Calculated properties

monoclinic CoNi₃Au₂Sn₈ in Pm, no. 6 by DFT (r2SCAN) => volume per atom 19.6 A^3/atom
hexagonal Hf₅Al₄ in P6₃/mcm, no. 193 by DFT (r2SCAN) => crystal density 9.662 g/cm³, mean nearest-neighbor separation 2.819 Å, unit cell dimension a 8.300 Å, c lattice constant 5.763 Å, average Hf-site bond length (first coordination sphere) 3.056 Å
tetragonal BaCaSn₂O₆ in P4/mmm, no. 123 by DFT (r2SCAN) => average electron effective mass 0.22 m_e
monoclinic K₂ZrTiO₆ in Cm, no. 8, uniaxial [100] strain of +0.8% by DD-r2SCANH => theoretical energy gap 4.88 eV
trigonal CsInBiH in P3m1, no. 156, +2% equibiaxial strain in (0001), other strain components zero by hybrid DFT (HSE06) (remark: doubtful) => theoretical energy gap 0.35 eV
rhombohedral Ca₂AuP in R3m, no. 160 by RPA@r2SCAN => E_f -0.94 eV atom⁻¹
rhombohedral Rh in R3̄m, no. 166 by BEEF-vdW => D(E) averaged from about 0.2 eV below to about 0.2 eV above EF 1.696 states/eV per atom, Fermi-surface average of vF 3.682 10⁵ m/s
trigonal W₃ZrS₇Te in P3m1, no. 156, at a pressure of 4 GPa by rev-vdW-DF2 => volume per atom 18.5 A^3/atom